{"formula": "La₄Os₄Fe₂O₁₉", "sg": "I222", "xc": "DFT (r2SCAN)", "net magnetic moment [μB per atom]": 0.3}
{"formula": "La₂Co₂O₃Se₂", "sg": "I4/mmm", "case": "ferromagnetic", "xc": "hybrid DFT (HSE06)", "net magnetic moment [μB per atom]": 0.7}
{"formula": "LiVNBr", "sg": "P6̄m2", "case": "pressure: 4 GPa", "xc": "vdW-DF-cx", "net magnetic moment [μB per atom]": 0.1}
{"formula": "FePtPd3Ni3", "sg": "P-4m2", "case": "+2.25% shear strain between [001] and [100]", "xc": "DFT (PBE)", "net magnetic moment [μB per atom]": 0.8}
{"formula": "RbFe₂Bi₂", "sg": "I4/mmm", "case": "antiferromagnetic order between adjacent (100) planes", "xc": "DFT (PBEsol)", "net magnetic moment [μB per atom]": 0.0}
{"formula": "ScNi₆Si₆", "sg": "P6/mmm", "xc": "DFT (PBE)", "net magnetic moment [μB per atom]": 0.0}
{"formula": "Na₂CoVF₇", "sg": "C2/m", "xc": "PBE+U", "net magnetic moment [μB per atom]": 0.3}
{"formula": "MnZnOTe", "sg": "P3m1", "xc": "DFT (r2SCAN)", "net magnetic moment [μB per atom]": 1.3}
{"formula": "Cu₂CdSnO₄", "sg": "P3̄m1", "xc": "DFT (PBEsol)", "net magnetic moment [μB per atom]": 0.1}
{"formula": "CoAu₂InSn", "sg": "P3m1", "xc": "WC", "net magnetic moment [μB per atom]": 0.3}
{"formula": "infinite-layer CaFeO₂", "sg": "P4/mmm", "xc": "DFT (PBE)", "net magnetic moment [μB per atom]": 0.8}
{"formula": "rhombohedral BFO", "sg": "R3c", "case": "+0.75% equibiaxial strain in (0001)", "expt.": "BiFeO3 (perovskite): saturation moment per atom 0.01 μB (in a saturating field, 5 K, weak ferromagnetism of canted antiferromagnet, epitaxial film, SQUID magnetometry)", "xc": "TPSS", "net magnetic moment [μB per atom]": 0.0}
{"formula": "SrY2CoO5", "sg": "Immm", "case": "spins alternating (001) planes", "xc": "DFT (PBEsol)", "net magnetic moment [μB per atom]": 0.0}
{"formula": "SnNiPF", "sg": "P4/mmm", "case": "at 8 GPa", "xc": "TPSS", "net magnetic moment [μB per atom]": 0.2}
{"formula": "MnFe", "sg": "Pm3̄m", "case": "+3% [111] uniaxial strain", "xc": "WC", "net magnetic moment [μB per atom]": 1.5}
{"formula": "CsTiSSe", "sg": "Pmm2", "xc": "DFT (r2SCAN)", "net magnetic moment [μB per atom]": 0.2}